Computed values

Formula; System; Method; Remark; Result
low-density amorphous InGaZnO4 (5.24 g/cm³); "O atom (bonded to 1 In and 3 Ga; to 3 Ga without the defect; 2.66 Å from the defect) at interstitial H (charge -1; as H on metal; nearest metals Ga at 1.5 Å, Zn at 2.7 Å, Ga at 2.8 Å, Ga at 3.0 Å and In at 3.0 Å)"; HSE06 on r²SCAN geometries; "such values missed their lab check; a learned potential made the glass; usually not the lowest form at this charge"; ¹⁷O quadrupole coupling constant (C_Q) 2.86 MHz
amorphous oxide with a metal composition of In:Ga:Zn = 1:4:1; "O atom (bonded to 2 Ga and 1 Zn; 2.56 Å from the defect) at an O vacancy holding one H (charge -1; as H on metal; the missing O was bonded to 1 In and 2 Ga; nearest metals Ga at 1.4 Å, In at 1.9 Å, Ga at 2.1 Å, In at 3.4 Å and Ga at 3.5 Å)"; r²SCAN; "such values missed their lab check; a learned potential made the glass; metals trap two of the electrons, and in HSE06 such forms are almost never as stable as charge +1; the sign means little, as η is near 1"; "¹⁷O quadrupole coupling constant (C_Q) -3.98 MHz; EFG asymmetry parameter η 0.97"
amorphous In-Ga-Zn oxide (In:Ga:Zn = 2:2:1); O atom (bonded to 1 In and 2 Ga at 1.82 to 2.15 Å), defect-free, quenched sample 5; LAK on r²SCAN geometries; "such values missed their lab check; a learned potential made the glass"; ¹⁷O quadrupole coupling constant (C_Q) 5.04 MHz